{"formula": "Y₂PdAu", "sg": "P4/mmm", "xc": "r²SCAN", "states at the Fermi level per eV per atom of its element (Y 4d)": 0.77, "states at the Fermi level per eV per atom of its element (Pd 4d)": 0.21, "states at the Fermi level per eV per atom of its element (Au 5d)": 0.10}
{"formula": "K4H2S", "sg": "I41/amd", "xc": "r2SCAN+rVV10", "calculated band gap [eV]": 3.64}
{"formula": "RbAl(SeO₃)(SeO₄)", "sg": "R3̄m", "xc": "r²SCAN", "electrons per atom (filled shells, Rb 4p)": 6.0, "band centre from the valence band top (filled shells, Rb 4p) [eV]": -8.13, "electrons per atom (filled shells, Al 3p)": 0.8, "band centre from the valence band top (filled shells, Al 3p) [eV]": -5.59, "electrons per atom (filled shells, Se 4p)": 1.8, "band centre from the valence band top (filled shells, Se 4p) [eV]": -5.23}
{"formula": "MgIn₁₁", "sg": "P4/mmm", "xc": "r²SCAN", "unscreened plasma energy of free electrons [eV]": 8.43, "least unscreened plasma energy over polarisations [eV]": 7.64, "lowest plasmon [eV]": 11.14, "plasmonic quality −ε1/ε2 at 633 nm": 2.7, "sunlight absorbed by an opaque piece [%]": 10, "daylight through a 10 nm film [%]": 14}
{"formula": "NaTl₃(SeO₄)₂", "sg": "P3̄m1", "xc": "r²SCAN", "calculated least direct gap [eV]": 3.84, "calculated band gap with spin-orbit coupling [eV]": 3.68}
{"formula": "Mg₂CoGa", "sg": "P6₃/mmc", "xc": "r²SCAN", "shear modulus [GPa]": 40.6, "Young's modulus [GPa]": 102, "Poisson ratio": 0.26, "density [g/cm³]": 4.41, "hydrostatic bulk modulus [GPa]": 66.9, "universal anisotropy index": 0.34}
{"formula": "AgAl₇", "sg": "R3̄m", "xc": "r²SCAN", "interband ε2 (3 eV)": 9.0, "interband ε2 (5 eV)": 1.9}
{"formula": "RbGeCl3", "sg": "P21/m", "xc": "r2SCAN+rVV10", "quadrupole coupling size (Ge) [MHz]": 54.3, "highest NQR line (Ge) [MHz]": 9.04}
{"formula": "CaCo₃(P₂O₇)₂", "sg": "P2₁/c", "xc": "r2SCAN+U", "bulk over shear modulus": 1.99, "longitudinal sound speed [km/s]": 6.72, "transverse sound speed [km/s]": 3.69, "mean sound speed [km/s]": 4.11, "Debye temperature [K]": 546, "minimum lattice thermal conductivity [W/(m K)]": 1.6}
{"formula": "Na₂ScCl₅", "sg": "Cmcm", "xc": "r2SCAN+rVV10 shifted to the HSE06 gap", "refractive index at 589 nm (along a)": 1.64, "refractive index at 589 nm (along b)": 1.68, "refractive index at 589 nm (along c)": 1.69}
{"formula": "Pb₂Pa₂O₇", "sg": "Cmmm", "xc": "r²SCAN", "energy above hull [meV/atom]": 25, "cohesive energy [eV/atom]": 6.39, "density [g/cm³]": 9.64, "formation energy with spin-orbit coupling [eV/atom]": -2.875}
{"formula": "SrCu₆As₄", "sg": "I4/mmm", "xc": "r²SCAN", "resistivity times mean free path along worst axis [×10⁻¹⁶ Ω m²]": 20.2}
{"formula": "Y6Cu5", "sg": "Immm", "xc": "r²SCAN", "absorption of a small sphere in water (400 to 700 nm) [μm²/μm³]": 30, "absorption of a small sphere in water (700 to 1350 nm) [μm²/μm³]": 6.8}
{"formula": "ZrRh₅As", "sg": "P4/mmm", "xc": "r²SCAN", "permittivity at 633 nm (ε1)": 5.7, "permittivity at 633 nm (ε2)": 22}
{"formula": "Tl₃Fe₂Cl₉", "sg": "P3̄m1", "xc": "r2SCAN+U+rVV10", "largest spin moment within a sphere [μB]": 3.96}
{"formula": "TiCuZnGa", "sg": "Pmmm", "xc": "r²SCAN", "net magnetic moment [μB/atom]": 0.00}